DFT results

Task: estimate the r2SCAN+rVV10 result for substitutional As on the Ga site (As<sub>Ga</sub>) in zinc-blende gallium(III) antimonide (sublattice concentration 1/16).
Answer: calculated gap between the highest occupied and lowest unoccupied levels 0.151 eV

Task: estimate the hybrid DFT (HSE06) result for a neutral Sc-on-Li antisite (Sc<sub>Li</sub>) in LiScPdSn (F-43m) (supercell size: 32 atoms).
Answer: calculated gap between the highest occupied and lowest unoccupied levels 0.000 eV, total magnetization of the cell 2 Bohr magnetons and maximum atom-resolved spin moment 0.674 Bohr magnetons

Q: What does r2SCAN+SOC give for a neutral Al-on-Ga antisite (Al<sub>Ga</sub>) (site 3 of 3) in In<sub>2</sub>Ga<sub>3</sub>AlSb<sub>6</sub> (Pm) (supercell size: 24 atoms)?
A: The calculated gap between the highest occupied and lowest unoccupied levels is 0.149 eV.

Task: estimate the DFT-PBEsol result for a neutral Ca interstitial in CaRuO4 (I41/amd) (48-atom cell).
Answer: calculated gap between the highest occupied and lowest unoccupied levels 0.000 eV

Task: estimate the rVV10 result for a neutral C interstitial in SnGe2C (P-6m2) (32-atom cell) (remark: doubtful: the moment doesn't fit the electron count, so bands are partly filled on this k-mesh).
Answer: calculated gap between the highest occupied and lowest unoccupied levels 0.000 eV

Q: What does HISS give for Hf substituting for Ta in CuTa2O6 (P-1) (1 in 8) (remark: not the ground state)?
A: The calculated gap between the highest occupied and lowest unoccupied levels is 2.806 eV, the total magnetization of the cell is 3 Bohr magnetons and the maximum atom-resolved spin moment is 0.805 Bohr magnetons.

Q: What does hybrid DFT (HSE06) give for substitutional Ge on the Sb site (Ge<sub>Sb</sub>) in ordered InP<sub>0.75</sub>Sb<sub>0.25</sub> (P1) (sublattice concentration 1/4)?
A: The calculated gap between the highest occupied and lowest unoccupied levels is 0.000 eV.

Task: estimate the r2SCAN+D3(BJ) result for Cl substituting for Se (site 2 of 3) in Sn2GeS3Se3 (P3m1) (1 in 12).
Answer: calculated gap between the highest occupied and lowest unoccupied levels 0.000 eV

Task: estimate the DD-RSH-CAM result for a neutral Ta vacancy in LiTaCoAl (F-43m) (32-atom cell) (remark: doubtful: the moment doesn't fit the electron count, so bands are partly filled on this k-mesh).
Answer: calculated gap between the highest occupied and lowest unoccupied levels 0.000 eV, total magnetization of the cell 10.25 Bohr magnetons and maximum atom-resolved spin moment 2.038 Bohr magnetons

Q: What does hybrid DFT (HSE06) give for Ti<sub>11</sub>PbAl<sub>4</sub>O<sub>2</sub> (P4mm) (intermediate pair)?
A: The calculated gap between the highest occupied and lowest unoccupied levels is 0.000 eV.

Q: What does hybrid DFT (HSE06) give for a neutral Y-on-W antisite (Y<sub>W</sub>) in NaYCoWO<sub>6</sub> (P2<sub>1</sub>) (supercell size: 40 atoms)?
A: The calculated gap between the highest occupied and lowest unoccupied levels is 2.406 eV, the total magnetization of the cell is 15 Bohr magnetons and the maximum atom-resolved spin moment is 3.087 Bohr magnetons.

Task: estimate the SCAN+rVV10 result for a neutral P interstitial (P<sub>i</sub>) in InGa<sub>6</sub>P<sub>7</sub> (Imm2) (supercell size: 28 atoms).
Answer: calculated gap between the highest occupied and lowest unoccupied levels 0.000 eV